| Compound | Symmetry | Case | Theory | Remark | Result | experiment |
|---|---|---|---|---|---|---|
| the reaction MoO(PhEt)* → MoO* + PhEt* on Mo(111) | - | PhEt: ethylbenzene | RPBE//rev-vdW-DF2 | - | activation energy from the adsorbed reactant 0.81 eV | - |
| magnesium monoxide | - | Fe interstitial (Fe_i), charge +2, 4 unpaired electrons, no free-carrier scattering, 1e20 defects/cm³ | HSE06 (partly with r2SCAN force constants) + T-matrix and Boltzmann transport | the same calculation in r2SCAN missed its lab check on dopants that give free carriers; the defect's scattering is probably a little low; leaves out scattering by the defect's spin or reorientation | LTC at 300 K with the defect modelled as massless and altering only the interatomic force constants 32.0 W/m-K | - |
| gas-phase dissociative electron attachment e⁻ + AuMe(NH3) → AuMe⁻ + NH3 | - | - | PBE0-D3(BJ)//ωB97X-D3(BJ) | not checked against measurements | thermodynamic threshold (T = 0 K) 0.64 eV | - |
| AlFI* → AlI* + F* on Al/Ir-terminated IrAl(110) | - | - | optB88-vdW//rev-vdW-DF2 | this method puts whole depositions too far uphill | reaction energy at infinite separation of the adsorbed species 0.79 eV | - |
| L21 ScAu2In | - | r2SCAN structure | r2SCAN + SOC + Boltzmann transport with a constant relaxation time | the same calculation in r2SCAN missed its lab check on Hall coefficients for a constant mean free path; the mean Hall coefficient's sign depends on the scattering that is assumed | initial slope dρ_H/dB of the ordinary Hall resistivity at 295 K (negative if electron-like) -0.836 ×10⁻¹⁰ m³/C | - |
| CH2NH_ads on platinum (111) | - | - | rev-vdW-DF2 | this method missed its lab check on binding energies | harmonic Gibbs free energy of adsorption at 10 Pa and 200 °C -0.17 eV; harmonic Gibbs free energy of adsorption at 10 Pa and 300 °C 0.11 eV; harmonic Gibbs free energy of adsorption at 10 Pa and 400 °C 0.38 eV | - |
| *CH3NHCHCH2 → *CH3NHCCH2 + *H over Co(0001) | - | - | rev-vdW-DF2 | - | C-H bond length in the transition state (breaking bond) 1.61 angstrom; magnitude of the TS imaginary frequency with the slab atoms held fixed 815 cm-1; transition-state net Bader charge of the adsorbate -0.39 e; ZPVE correction to the forward barrier height -0.15 eV | - |
| e + ZnO → Zn+ + O- + e (ion-pair production, gas phase) | - | - | PBE0-D3(BJ)//ωB97X-D3(BJ) | not checked against measurements; the neutral has a lower form | thermodynamic threshold (T = 0 K) 9.13 eV | - |
| bcc V(110) / bcc Mo(110) junction | - | listed from the bottom up, strained by up to 2.8%, close-packed rows parallel | DFT (PBEsol) | the same calculation in r2SCAN missed its lab check; an idealized interface | work of adhesion of Mo on V 6.26 J/m² | - |
| baddeleyite (zirconium(IV) oxide) | - | H substituting for O (H_O), threefold O site, charge +1, no free-carrier scattering, 1e20 defects/cm³ | HSE06 (partly with r2SCAN force constants) + T-matrix and Boltzmann transport | the same calculation in r2SCAN missed its lab check on dopants that give free carriers; the defect's scattering is probably a little low; the host's anharmonic force constants fit less well than usual | mean phonon relaxation rate due to defect scattering at 1.5 THz 0.46 ns⁻¹; mean phonon relaxation rate due to defect scattering at 2 THz 1.5 ns⁻¹; mean phonon relaxation rate due to defect scattering at 3 THz 9.6 ns⁻¹; mean phonon relaxation rate due to defect scattering at 4 THz 27 ns⁻¹; mean phonon relaxation rate due to defect scattering at 6 THz 42 ns⁻¹; mean phonon relaxation rate due to defect scattering at 8 THz 62 ns⁻¹ | - |
| gas-phase dissociative electron attachment e⁻ + La(iPr-fmd) → La + iPr-fmd⁻ | - | iPr-fmd: N,N'-diisopropylformamidinato | r2SCAN-D4//ωB97X-D3(BJ) | not checked against measurements; a ground state's spin is unsure; an atom's spin-orbit lowering may be too small | thermodynamic threshold (T = 0 K) 2.06 eV | - |
| copper on the Ni sublattice at the Σ3 (111)[1-10] symmetric tilt grain boundary in NiAl with the CsCl structure | - | 3.52 solute atoms per nm² | LAK + Landauer transport | the same calculation in r2SCAN missed its lab check on pure metals' clean boundaries; may not be converged | segregation-induced change in GB specific resistance 0.035 fΩ m²; resistance–area product (RA) 0.753 fΩ m²; average electron reflection coefficient 44.8 %; area-normalized Landauer conductance 0.5953 ×10¹⁵ S/m² | - |
| HfSiO4 glass | - | one triplet O2 molecule, at one cell's lowest site, centred 3.1 Å from the nearest atom of the undisturbed glass, closest contact O to Hf 2.78 Å | PBE0-D3(BJ) on r2SCAN+rVV10 geometries | not checked against measurements; a learned potential made the glass; bonds of the glass change; the search can miss sites where the gas takes an electron or reacts | insertion energy (from the gas phase, negative when bound) -0.22 eV | - |
| *SiHI → *SiI + *H on C54-TiSi2(111) (Si-terminated) | - | - | optB88-vdW//rev-vdW-DF2 | the same calculation in rev-vdW-DF2 missed its lab check | activation energy from the adsorbed reactant 0.57 eV | - |
| tantalum trialuminide | I4/mmm, No. 139 | (103) surface plane, outer planes as cut: Al/Al/Al/Ta at depths of 0.0/0.6/1.1/1.7 Å, axes: 3.8 × 3.8 × 8.6 Å | rev-vdW-DF2 | not checked against measurements | WF 4.01 eV | Al3Ta (phase not stated): work function = 3 eV (1500 K, approximate) |
| Si vacancy near the heterointerface of Si0.75Ge0.25 coherently grown on Si(001) | - | 3.4 Å into the Si from interface 1, at a site bonded to 4 Si | TASK | one site in one model; a nearby site is lower; a lower state of another sort isn't counted; the same calculation in HSE06 missed its lab check | defect transition level (0/-1) above EV of Si0.75Ge0.25 0.36 eV | - |